r²SCAN gives SrCa₂Zn₂Ga₂ in R3̄m, rhombohedral a mean Bader effective charge Q_B of Sr of 1.38 e, a mean Bader effective charge Q_B of Ca of 1.27 e, a mean Bader effective charge Q_B of Zn of -0.63 e and a mean Bader effective charge Q_B of Ga of -1.33 e.
r²SCAN predicts that FrHS₂O₆F₂ in C2/c, monoclinic has a calculated band gap of 6.4 eV.
r²SCAN gives Y₄Hf₃O₁₂ in P1̄, triclinic a bulk modulus divided by modulus of rigidity of 2.16, a longitudinal acoustic velocity of 6.24 km s⁻¹, a v_t of 3.34 km s⁻¹, a mean acoustic wave velocity of 3.73 km s⁻¹, a Debye temperature T_D of 472 K and a minimum lattice thermal conductivity of 1.3 W/mK.
r²SCAN gives V₆IrSi in Pm3̄, cubic an electronic density of states N(E_F) with SO coupling of 1.02 per eV per atom and an atomisation energy per atom including spin-orbit effects of 5.38 eV/atom.
HSE predicts that CsK₂MgF₅ in Immm, orthorhombic has a calculated E_g (direct) of 8.21 eV and a bandgap calculated with spin–orbit coupling (SOC) of 8.20 eV.
r²SCAN gives IrPtSn₂ in P3̄m1, trigonal a nearest-neighbour Ir–Sn distance of 2.70 Å and a nearest-neighbour Pt–Sn distance of 2.75 Å.
r²SCAN gives Ca2AlSbO6 in P21/c an energy offset between the first and second valence bands of 0.00 eV.
r²SCAN with spin–orbit coupling gives Rb₂CuRhCl₆ in Fm3̄m, cubic a valence-band spin splitting of 0.00 meV, a spin-splitting coefficient α_VB of 0.00 eV Å, a conduction band spin-splitting energy of 0.00 meV and a conduction-band spin-splitting coefficient α of 0.00 eV Å.
HSE gives SrCaSi in P4/nmm, tetragonal a calculated E_g (direct) of 1.09 eV and a bandgap calculated with spin–orbit coupling (SOC) of 0.85 eV.
r²SCAN+U+rVV10 predicts that KCaMnCl6 in C2/c has an average Bader volume of K of 21.6 Å3, an average Bader volume of Ca of 13.2 Å3, an average Bader volume of Mn of 9.5 Å3 and an average Bader volume of Cl of 33.9 Å3.
r²SCAN+U gives Sr₂YWO₆ in P2₁/c, monoclinic a magnetization of 0.083 T.
r²SCAN predicts that La₃Ag₄P₄O₂ in I4/mmm, tetragonal has a shear modulus G of 38.4 GPa, an E of 99.7 GPa, a Poisson's ratio σ of 0.30, a density ρ of 6.69 g/cm^3, a bulk modulus (K) of 81.1 GPa and an A^U of 0.28.
r²SCAN gives Sr₃GaAlSi₂ in Imm2, orthorhombic a bulk resistivity times mean free path along the axis where the product is largest of 333 ×10⁻¹⁶ Ω m².
HSE predicts that CmSI in R3̄m, rhombohedral has a calculated band gap of 3.4 eV.
r²SCAN gives Hg₃PF₆ in P3̄1m, trigonal an imaginary part of the interband dielectric function at 0.5 eV of 1.2, an imaginary part of the interband dielectric function at 0.75 eV of 0.31, an imaginary part of the interband dielectric function at 1 eV of 0.14, an imaginary part of the interband dielectric function at 1.25 eV of 0.39, an imaginary part of the interband dielectric function at 1.5 eV of 0.45 and an imaginary part of the interband dielectric function at 2 eV of 0.22.
r²SCAN gives SrPdGe₂Si in I4mm, tetragonal a nearest-neighbour Pd–Si distance of 2.41 Å, a nearest-neighbour Pd–Ge distance of 2.53 Å and a nearest-neighbour Sr–Si distance of 3.31 Å.
r²SCAN predicts that Ba3TiIr2O9 in P63/mmc has an average Bader volume of Ba of 21.3 Å3, an average Bader volume of Ti of 7.0 Å3, an average Bader volume of Ir of 11.8 Å3 and an average Bader volume of O of 11.9 Å3.
r²SCAN predicts that CuAuBe4 in F-43m has an imaginary part of the interband dielectric function at 0.5 eV of 32, an imaginary part of the interband dielectric function at 0.75 eV of 26, an imaginary part of the interband dielectric function at 1 eV of 26, an imaginary part of the interband dielectric function at 1.25 eV of 17, an imaginary part of the interband dielectric function at 1.5 eV of 16 and an imaginary part of the interband dielectric function at 2 eV of 14.
r²SCAN predicts that ScHf₂Pt₂ in P4/mbm, tetragonal has an imaginary part of the interband dielectric function at 3 eV of 8.6 and an imaginary part of the interband dielectric function at 5 eV of 11.
r²SCAN gives Zr2CoAu in P4/mmm a net magnetization of 0.0 μB/atom.
r²SCAN+U gives KMnCl₃ in Pnma, orthorhombic a splitting between the top valence band and the next same-spin band of 0.00 eV.
r²SCAN predicts that Ca₂Rh₅GaB₂ in P4/mbm, tetragonal has a plasma frequency ω_p of 3.65 eV, a v_F,rms of 4.97 ×10⁵ m/s, a ρ_0 × λ of 19.6 ×10⁻¹⁶ Ω m², a lowest free-carrier plasma energy of 3.35 eV, a largest principal plasma frequency of 4.18 eV and a ρλ along the most favorable axis of 14.8 ×10⁻¹⁶ Ω m².
r²SCAN+rVV10 shifted to the HSE06 gap gives SrHgNpI₆ in P312, trigonal a long-wavelength index of refraction of 2.65, an ε_∞ of 7.02, an index of refraction at 589 nm of 2.31, a double refraction at long wavelengths of 0.008, a birefringence Δn at 589 nm of 0.008 and an optical absorption edge at 1 μm⁻¹ (direct transitions only) of 0.70 eV.
r²SCAN predicts that Ca₂Pd₁₂Si₇ in P3̄, trigonal has a formation energy per atom of -0.8 eV/atom.